Simulation summary

With TASK, we obtain for a near-interface V_Si in the Si(001)/SiO2 system, interface model 3 (site with 4 bonded Si neighbours, 4.9 Å into Si from interface 1) (remark: one site in one model; a nearby site is lower; a lower state of another sort isn't counted; a broken-symmetry spin state; the same calculation in HSE06 missed its lab check) a defect effective U parameter centered on charge state +1 of 0.35 eV, a defect effective U parameter centered on charge state 0 of 0.58 eV and a defect effective U parameter centered on charge state -1 of 0.02 eV. With HISS, we obtain for a H interstitial defect in 2H-tungsten disulphide (total magnetic moment 0 μB for q = +1 and 1 μB for q = 0, metastable configuration at q = +1) (remark: one vibration describes it poorly; from an extrapolated curve; such values missed their lab check) a S (q = 0, from the q = +1 geometry) of 12. Calculations on a substitutional Mn impurity at the Ga site neighboring a substitutional Ge impurity at the Ga site in gallium(III) nitride (charge +1, spin 2, about C1 symmetry, nucleus: Ga with 4 N at 1.94 to 1.95 Å, 3.16 Å from the atom with the most spin) with r2SCAN on HSE06 geometries yield a ⁶⁹Ga quadrupolar coupling constant C_Q of 2.95 MHz and a spin density integrated over the atom's Voronoi cell of 0.013 electrons. With DD-r2SCAN, we obtain for a substitutional Mg impurity at the Si site in 3C-carborundum (space group No. 216) (spin magnetic moments of 2 and 1 μB in charge states 0 and -1, respectively) (remark: the carrier changes its orbital on the way; from an extrapolated curve; such barriers missed their lab check, and real ones can be far lower) an E_b,p (classical, CC diagram, q = -1 before capture) of 0.36 eV. With B2GP-PLYP-D3(BJ)//ωB97X-D3(BJ), we obtain for gaseous CoCp(chd) (name: (1,3-cyclohexadiene)(cyclopentadienyl)cobalt) (remark: not checked against measurements; the double hybrid and the other functionals disagree; spin-contaminated) an ionization energy without geometry relaxation of 8.03 eV, an adiabatic ionization potential of 7.30 eV and an E(neutral) − E(anion) at the anion's equilibrium geometry of 1.12 eV. With r²SCAN, we obtain for an O atom (bonded to 3 In; 3.22 Å from the defect) at interstitial H (charge -1; as a hydroxyl; nearest metals In at 2.6 Å, In at 2.7 Å, In at 2.7 Å, In at 2.8 Å and In at 2.9 Å) in In2O3 in the amorphous phase (remark: not checked against measurements; a learned potential made the glass; it may ionize in a larger cell; metals trap two of the electrons, and in HSE06 such forms are almost never as stable as charge +1; includes a lasting rearrangement of the glass; without the cell's charged background, about 0.2 eV higher per unit of positive charge; with the core hole its sign may differ) an initial-state oxygen 1s core-electron binding energy minus its mean value in the film without defects of -0.88 eV and an initial-state O 1s core-level binding energy shift relative to the same atom in the defect-free structure of -0.19 eV. With r2SCAN+rVV10, we obtain for a C atom (bonded to H and 2 C; one of 7 alike) of intact adsorbed MgCp2 on (0001)-oriented α-Al2O3 with its surface hydroxylated to 15.3 bridging OH per nm² (0.73 nm⁻² coverage) (remark: partly dissociated, with a bond stretched by over 18%) a carbon–hydrogen bond length of 1.08 Å, a smallest bonded C–C distance of 1.40 Å, a largest bonded C–C distance of 1.42 Å and a perpendicular height above the outermost heavy atom of the adsorbate-free substrate of 2.8 Å. With PBE0-D3(BJ)//ωB97X-D3(BJ), we obtain for the reaction MoOF4 + CH3CH(CH3)OH → MoO(CH3CH(CH3)O)F3 + HF in the gas phase (remark: the same calculation in ωB97M-V missed its lab check on activation energies) a ΔH‡ (298 K, singlet path, vs. separated reactants) of -2.6 kJ mol⁻¹. Calculations on Au on Zr's site in monoclinic ZrO2 (space group P21/c) (net spin 0 μB at charge -1 and 1 μB at charge -2) with HISS + one-dimensional multiphonon theory with HSE06 coupling (remark: depends on where the coupling is taken; such values missed their lab check badly, and real capture can be far faster) yield an electron capture cross-section σ_n at 300 K via direct multiphonon emission, defect charge q = -1 before capture of 4.7e-19 cm². With r2SCAN+rVV10//rev-vdW-DF2, we obtain for Me-amd elimination, SiIN(C(CH3)(NCH3))(CH3)* → Me-amd* + SiI*, on Ni/Si-terminated NiSi(010) (b < a < c axis convention) (Me-amd: N,N'-dimethylacetamidinate) (remark: the same calculation in rev-vdW-DF2 missed its lab check; the barrier may be too low, as DFT didn't follow the whole path) an activation energy from the adsorbed reactant of 0.22 eV. With transition-state theory on PBEsol with r2SCAN+rVV10's prefactor, we obtain for an isolated In adatom at the A step of stepped Al(111) (square microfacet) (remark: the same calculation in r2SCAN+rVV10 missed its lab check on barriers; the prefactor is assumed, and may be tenfold off) an interlayer mass-transport rate per path, exchange mechanism, downward, at 25 °C of 1.2e+09 s⁻¹, an interlayer mass-transport rate per path, exchange mechanism, downward, at 100 °C of 4.5e+09 s⁻¹ and an interlayer mass-transport rate per path, exchange mechanism, downward, at 250 °C of 2.1e+10 s⁻¹. Calculations on the band of the antisymmetric C-H stretch of CH3 bonded to Al (2 modes per cell) at the reacting site after the step AlMe3 → AlMe2* + Me* on adsorbate-free Mo(110) (cell area 1.1 nm²) with r2SCAN+rVV10 (remark: the product may have lower forms) yield a mean bond distance of the stretching bonds of 1.095 Å and a longitudinal interatomic force constant (Cartesian IFC) of the bond of 30.0 eV/Å².